Simulation summary

With DFT-r2SCAN, we obtain for Co on the Ru site at the coincidence interface between RuAl(110) and N-terminated TiN(111) (one solute per 1.64 nm² of interface, lattice-matched at 13:21 surface cells with a 11.3° twist, mismatch strain of 1.7% and -1.2% taken up by TiN) (remark: not checked against measurements; an idealized interface, with no sites tried inside the TiN) a segregation energy from a substitutional site in bulk RuAl (negative if bound) (most stable site) of -0.61 eV. With DFT-r2SCAN, we obtain for Al-site Ti at the commensurate RuAl(110)/TaN(0001) heterointerface, with TaN in the WC structure type and Ta-terminated (solute occupying the most compressed Al site, one per 1.51 nm², surface cells matched 6:10, rotated by 24.7°, TaN strained 1.6% and -0.5%) (remark: not checked against measurements; an idealized interface, with no sites tried inside the TaN) a segregation energy from a substitutional site in bulk RuAl (negative if bound) of 0.13 eV. Calculations on Co substituting for Al at the Σ5 (210)[001] symmetric tilt grain boundary in RuAl with the CsCl structure (one segregated atom for every 1.19 nm² of boundary) with DFT-PBEsol (remark: not checked against measurements) yield a segregation energy from a substitutional site in bulk RuAl (negative if bound) (most stable site) of -0.30 eV. Calculations on Ta substituting for Ru at the coincidence interface of RuAl(110) with O-terminated α-quartz SiO2(0001) (substituting for Ru 2.5 Å from the interface plane, one solute atom per 1.26 nm², matched at 10:6 surface cells, rotated by 0°, SiO2 strained by 1.1% and -1%) with DFT-r2SCAN (remark: not checked against measurements; an idealized interface, with no sites tried inside the SiO2; the partner has distorted; may not be fully relaxed; the host has moments that may be an artifact; the interface was relaxed in a higher electronic state) yield a segregation energy from a substitutional site in bulk RuAl (negative if bound) of -2.50 eV.